- cubic Laves phase ZrCr2: rVV10 (remark: without LO-TO splitting) highest optical phonon frequency at Γ 338 1/cm
- MgPt2Si (I4/mmm): TPSS heat of formation -0.6 eV per atom
- AlB3N4 (P-43m): PBEsol minimum optical phonon frequency ω_min at the Γ point (imaginary modes negative) 452.7 1/cm, directionally averaged lattice thermal conductivity κL at 300 K 138.9 W/m-K, average κL at 300 K (isotopically pure) 146.4 W/m-K
- AgAuTe2 (C2/m): LDA electronic DOS in a window of about ±0.2 eV centered on the Fermi energy 0.311 states/eV per atom, mean Fermi velocity ⟨vF⟩ 6.472 10⁵ m/s
- CsGaSe2 (C2/c): HSEsol calculated energy band gap 3.4 eV
- CdCu2SiSe4 (I-42m): BEEF-vdW volume per atom 24 Å³ per atom
- MgY3N (Pm-3m), (001) biaxial strain, ε = -3%: optB86b-vdW volume per atom 22 Å³ per atom
- BaPdO3 (P63mc): PET-OMat-S (machine-learned potential) volume per atom 16 Å³ per atom
- La4Zn4Ge2InSn (Imm2): HSE06 volume per atom 25 Å³ per atom
- GeInSbSe (P3m1): PBEsol on HSE06 bands with spin–orbit coupling directionally averaged electron mobility at 300 K 2832 cm² V⁻¹ s⁻¹, mobility of electrons within the basal plane at T = 300 K 2375 cm² V⁻¹ s⁻¹, c-axis electron mobility μn (300 K) 3745 cm² V⁻¹ s⁻¹, 300 K hole mobility μp, avg. over crystal directions 638.7 cm² V⁻¹ s⁻¹, basal-plane μp at 300 K 306.5 cm² V⁻¹ s⁻¹, μh along c at 300 K 1303 cm² V⁻¹ s⁻¹
- Rh2Ni (Immm): LDA electronic DOS in a window of about ±0.2 eV centered on the Fermi energy 1.700 states/eV per atom, mean Fermi velocity ⟨vF⟩ 2.648 10⁵ m/s
- Hg4CdSeTe4 (R3m), sheared by +2.4% between the [11-20] and [0001] axes: PBEsol (remark: without LO-TO splitting) highest optical phonon frequency at Γ 160 1/cm
- AlGa2PAs2 (I-4m2), +3% axial strain in the [100] direction: r2SCAN+D4 volume per atom 22 Å³ per atom
- HfNb2N (P4/nmm): LDA volume per atom 14 Å³ per atom
- ScTiO (P4/nmm): r2SCAN cell length a 3.158 Å, unit cell dimension c 7.972 Å, mass density 4.545 g/cc, ⟨dNN⟩ 2.201 Å
- KClF2 (R-3m): r2SCAN static relative permittivity 6
- K2NaNbO4 (I-4): PBEsol calculated energy band gap 3.9 eV
- SrMgAu2Si2 (P-3m1): LDA heat of formation -0.6 eV per atom
- Li2ZnSnSeTe3 (Cm): HISS calculated minimum direct energy gap 1.706 eV
- BiTeSe (C2/m), in the unit cell of SbTeSe: MS-B86bl calculated energy band gap 0.0 eV
- CuSiSbS (R3m): TASK conduction-band effective mass 0.25 m_0
- Al3B2P3As2 (R3m), +0.75% biaxial strain in the (0001) plane: HSEsol volume per atom 18 Å³ per atom
- NbIrCo (P6_3/mmc), +1.2% axial strain in the [11-20] direction: LDA volume per atom 13 Å³ per atom
- MgCdHg4Te6 (P3m1): PBEsol bulk elastic modulus 41 GPa